post-reaction complex of the gas-phase protolysis RuHF4 + H2 → RuH2F3 + HF, spin-3/2 state
functional: ωB97X-V
Ru–F separation for the bond that undergoes scission in the reaction: 2.25 Å
MBO(Ru–F) for the bond broken during the reaction: 0.25
H···H separation for the bond broken by the reaction: 2.78 Å
MBO(H–H), bond broken by the reaction: 0.00
Ru-H bond distance (bond that forms during the reaction): 1.66 Å
Mayer bond order of the Ru–H bond formed in the reaction: 0.82

RuF5 + HCl → RuClF4 + HF protolysis transition state in the gas phase, on the quartet potential energy surface
functional: ωB97X-D3(BJ)
length of the Ru-F bond being cleaved: 1.97 Å
Mayer bond order (MBO) of the Ru–F bond being broken: 0.56
length of the H-Cl bond being cleaved: 1.45 Å
Mayer bond order (MBO) of the H–Cl bond being broken: 0.62
d(Ru–Cl) of the forming bond: 2.42 Å
forming-bond Ru-Cl Mayer BO: 0.67